According to r²SCAN, Y2MnFe2 (space group Pmmn) has an average Y Bader charge of 1.43 e, an average Mn Bader charge of -0.54 e and an average Fe Bader charge of -1.16 e. At the r2SCAN+rVV10 level, TlErMgBr6 (space group No. 163) shows an average Tl Bader charge of 0.73 e, an average Er Bader charge of 2.04 e, an average Mg Bader charge of 1.72 e and an average Br Bader charge of -0.75 e. At the r2SCAN+rVV10 level, Ag2Te (silver telluride) (space group No. 90) shows an average Ag Bader charge of 0.11 e and an average Te Bader charge of -0.21 e. At the r²SCAN level, V3AlB4 (space group No. 47) shows an average V Bader charge of 1.03 e, an average Al Bader charge of 1.02 e and an average B Bader charge of -1.03 e. According to r²SCAN, TaV2Mo8 (space group No. 12) has an average Ta Bader charge of 0.45 e, an average V Bader charge of 0.67 e and an average Mo Bader charge of -0.22 e. According to r²SCAN, Pd2PtAl (space group No. 140) has an average Pd Bader charge of -0.52 e, an average Pt Bader charge of -1.03 e and an average Al Bader charge of 2.07 e. According to r²SCAN, Ca3Tl (space group Fm-3m) has an average Ca Bader charge of 1.05 e and an average Tl Bader charge of -3.15 e. According to r2SCAN+rVV10, Ba12Pt5In (space group C2/m) has an average Ba Bader charge of 0.87 e, an average Pt Bader charge of -1.75 e and an average In Bader charge of -1.72 e.